Within r2SCAN, the Y<sub>2</sub>AlGe<sub>3</sub> (201) surface (Pnma) is found to have a surface energy σ of 0.92 J m-2.